First-principles data

| compound | symmetry | case | method | remark | result |
|---|---|---|---|---|---|
| MoP | P-6m2 | Mg migration by the vacancy mechanism, on Mo's site, paired with a vacancy of Mo, rich limits set by the pure elements or spontaneous vacancies, ignoring other compounds | optB86b-vdW on r2SCAN geometries | the same calculation in r2SCAN missed its lab check; a structure wasn't relaxed in its final electronic state; a saddle isn't fully relaxed; diffusion in real samples may be far faster | Mo-rich activation energy for diffusion via equilibrium vacancies 5.96 eV; P-rich activation energy for diffusion via equilibrium vacancies 4.59 eV |
| hafnium carbide | Fm-3m, cubic | vacancy-assisted lanthanum migration, at a Hf lattice site with a paired Hf vacancy, rich limits bounded by the pure elements or by spontaneously forming vacancies, no competing compounds included | r2SCAN | this method missed its lab check; an upper bound; a lower path may be missing; diffusion in real samples may be far faster | Hf-rich activation energy for diffusion via equilibrium vacancies 10.80 eV; C-rich activation energy for diffusion via equilibrium vacancies 9.36 eV |
| titanium diboride | P6/mmm, hexagonal | vacancy-assisted tantalum migration, at a Ti lattice site with a paired Ti vacancy, rich limits bounded by the pure elements or by spontaneously forming vacancies, no competing compounds included | optB86b-vdW on r2SCAN geometries | the same calculation in r2SCAN missed its lab check; may not be converged with the cell's size; diffusion in real samples may be far faster | Ti-rich activation energy for diffusion via equilibrium vacancies 12.48 eV; B-rich activation energy for diffusion via equilibrium vacancies 9.19 eV |
| NiSi | Pnma | Rh migration by the vacancy mechanism, starting from Rh on Si's site and a vacancy of Si, whose lowest pair has Rh moved to Ni's site, axes b < a < c, rich limits set by the pure elements or spontaneous vacancies, ignoring other compounds | PBEsol on r2SCAN geometries | the same calculation in r2SCAN missed its lab check; may not be converged with the cell's size; an upper bound; diffusion in real samples may be far faster | Ni-rich activation energy for diffusion via equilibrium vacancies 1.45 eV; Si-rich activation energy for diffusion via equilibrium vacancies 2.63 eV |
| hafnium | P6<sub>3</sub>/mmc, hexagonal | vacancy-assisted germanium migration, Hf-site substitutional–vacancy pair, vacancy also on the Hf site | RPBE on r2SCAN geometries | the same calculation in r2SCAN missed its lab check on differences between solutes | diffusion activation energy at the equilibrium vacancy concentration 2.84 eV; diffusion activation energy at constant vacancy concentration 0.59 eV |
| zirconium nitride | Fm-3m, cubic | vacancy-assisted palladium migration, at a N lattice site with a paired N vacancy, rich limits bounded by the pure elements or by spontaneously forming vacancies, no competing compounds included | PBEsol on r2SCAN geometries | the same calculation in r2SCAN missed its lab check; diffusion in real samples may be far faster | Zr-rich activation energy for diffusion via equilibrium vacancies 3.37 eV; N-rich activation energy for diffusion via equilibrium vacancies 6.34 eV |
| purple plague | Fm-3m, cubic | vacancy-assisted tungsten migration, at an Al lattice site with a paired Al vacancy, rich limits bounded by the pure elements or by spontaneously forming vacancies, no competing compounds included | RPBE on r2SCAN geometries | the same calculation in r2SCAN missed its lab check; diffusion in real samples may be far faster | Au-rich activation energy for diffusion via equilibrium vacancies 2.04 eV; Al-rich activation energy for diffusion via equilibrium vacancies 2.66 eV |
| aluminum | Fm-3m, cubic | vacancy-assisted iridium migration, Al-site substitutional–vacancy pair, vacancy also on the Al site | r2SCAN | this method missed its lab check on differences between solutes | diffusion activation energy at the equilibrium vacancy concentration 2.45 eV; diffusion activation energy at constant vacancy concentration 1.71 eV |
| niobium disilicide | P6<sub>2</sub>22, hexagonal | vacancy-assisted nickel migration, at a Nb lattice site with a paired Nb vacancy, rich limits bounded by the pure elements or by spontaneously forming vacancies, no competing compounds included | RPBE on r2SCAN geometries | the same calculation in r2SCAN missed its lab check; an upper bound; diffusion in real samples may be far faster | Nb-rich activation energy for diffusion via equilibrium vacancies 7.77 eV; Si-rich activation energy for diffusion via equilibrium vacancies 6.19 eV |
| OsAl | Pm-3m | Re migration by the vacancy mechanism, on Al's site, paired with a vacancy of Al, rich limits set by the pure elements or spontaneous vacancies, ignoring other compounds | RPBE on r2SCAN geometries | the same calculation in r2SCAN missed its lab check; diffusion in real samples may be far faster | Os-rich activation energy for diffusion via equilibrium vacancies 6.71 eV; Al-rich activation energy for diffusion via equilibrium vacancies 7.44 eV |
| tantalum hemicarbide | P-3m1, trigonal | vacancy-assisted titanium migration, at a Ta lattice site with a paired Ta vacancy, rich limits bounded by the pure elements or by spontaneously forming vacancies, no competing compounds included | PBEsol on r2SCAN geometries | the same calculation in r2SCAN missed its lab check; diffusion in real samples may be far faster | Ta-rich activation energy for diffusion via equilibrium vacancies 8.90 eV; C-rich activation energy for diffusion via equilibrium vacancies 7.90 eV |
| ditungsten carbide | P-31m, trigonal | vacancy-assisted platinum migration, at a W lattice site with a paired W vacancy, rich limits bounded by the pure elements or by spontaneously forming vacancies, no competing compounds included | RPBE on r2SCAN geometries | the same calculation in r2SCAN missed its lab check; diffusion in real samples may be far faster | W-rich activation energy for diffusion via equilibrium vacancies 3.95 eV; C-rich activation energy for diffusion via equilibrium vacancies 3.90 eV |
| TiSi2 | Cmcm | W migration by the vacancy mechanism, on Ti's site, paired with a vacancy of Ti, axes a < c < b, rich limits set by the pure elements or spontaneous vacancies, ignoring other compounds | RPBE on r2SCAN geometries | the same calculation in r2SCAN missed its lab check; an upper bound; diffusion in real samples may be far faster | Ti-rich activation energy for diffusion via equilibrium vacancies 7.21 eV; Si-rich activation energy for diffusion via equilibrium vacancies 5.84 eV |
| RuTi | Pm-3m | Au migration by the vacancy mechanism, on Ti's site, paired with a vacancy of Ti, rich limits set by the pure elements or spontaneous vacancies, ignoring other compounds | RPBE on r2SCAN geometries | the same calculation in r2SCAN missed its lab check; may not be converged with the cell's size; an upper bound; diffusion in real samples may be far faster | Ru-rich activation energy for diffusion via equilibrium vacancies 4.57 eV; Ti-rich activation energy for diffusion via equilibrium vacancies 6.05 eV |
| tantalum nitride | P-6m2, hexagonal | vacancy-assisted gold migration, at a N lattice site with a paired N vacancy, rich limits bounded by the pure elements or by spontaneously forming vacancies, no competing compounds included | r2SCAN | this method missed its lab check; may not be converged with the cell's size; diffusion in real samples may be far faster | Ta-rich activation energy for diffusion via equilibrium vacancies 5.75 eV; N-rich activation energy for diffusion via equilibrium vacancies 8.40 eV |